Within r2SCAN+rVV10, the band of the O-H stretch of hydrogen-bonded OH bonded to two Al and Hf (one mode per cell) at the reacting site after the step O-H* + O-Hf(OH)3* → (O)2Hf(OH)2* + H2O (earlier: HfCl4 binds at O-H and loses Cl as HCl, then H2O replaces the grafted group's Cl with OH, releasing HCl (three times)) on α-Al2O3(0001) (hydroxylated, bridging OH: 15.3 nm⁻²) (lateral cell size 1.4 nm²) (remark: such values missed their lab check in r2SCAN+rVV10; the product may have lower forms; rough for a hydrogen-bonded group) is found to have an anharmonic vibrational frequency in the Morse approximation of 3262 cm^-1.
Within HSE06 on r2SCAN geometries, a Ga atom (bonded to 5 O; 3.22 Å from the defect) at interstitial H (charge -1; as a hydroxyl; nearest metals Ga at 2.5 Å, Ga at 2.5 Å, Ga at 2.7 Å, Ga at 3.2 Å and Ga at 3.2 Å) in amorphous-phase Ga2O3 (remark: such values missed their lab check; a learned potential made the glass; metals trap two of the electrons) is found to have a C_Q (e²qQ/h) of ⁷¹Ga of -19.4 MHz.
V_O near the GeO2/Ge(001) interface (1.9 Å into the amorphous GeO2 from interface 1, total charge 0, reaction: Ge-Ge + HF → Ge-F + H-Ge) was studied in r2SCAN + transition-state theory with a kT/h prefactor (remark: one path at one site in one model; an end point may not be fully relaxed; the products have a lower arrangement; not checked against measurements), where its common logarithm of the zero-point-corrected back-reaction rate in s⁻¹ at 125 °C equals -2.5 and its common logarithm of the zero-point-corrected back-reaction rate in s⁻¹ at 400 °C equals 4.0.
An O atom (bonded to 2 Ga and 1 Zn at 1.83 to 2.05 Å) (the higher in coupling of 2 such) in amorphous ternary oxide containing gallium and zinc in a mole ratio of 5 to 1 (quenched, defect-free, sample ID 4) was studied in HSE06 on r2SCAN geometries (remark: such values missed their lab check; a learned potential made the glass), where its ¹⁷O quadrupolar coupling constant C_Q equals 5.37 MHz.